the dipolar dissociation (DD) channel e⁻ + InF₂Br → F⁻ + [InFBr]⁺ + e⁻ (gas phase) was studied in PBE0-D3(BJ)//ωB97X-D3(BJ) (remark: not checked against measurements), where its thermodynamic threshold (T = 0 K) equals 9.37 eV.
Within ωB97M-V//ωB97X-D3(BJ), the gas-phase dissociative ionization e⁻ + GeCl2 → GeCl + Cl⁺ + 2 e⁻ (remark: not checked against measurements) is found to have a thermodynamic threshold (T = 0 K) of 17.05 eV.
the gas-phase dissociative electron attachment e⁻ + NMe2 → NMe + CH3⁻ (parent molecule: dimethylaminyl radical) was studied in B2GP-PLYP-D3(BJ)//ωB97X-D3(BJ) (remark: not checked against measurements), where its thermodynamic threshold (T = 0 K) equals 3.03 eV.
the gas-phase dissociative ionization e⁻ + AlF3(SMe2) → AlF2(SMe2) + F⁺ + 2 e⁻ was studied in B2GP-PLYP-D3(BJ)//ωB97X-D3(BJ) (remark: not checked against measurements), where its thermodynamic threshold (T = 0 K) equals 24.37 eV.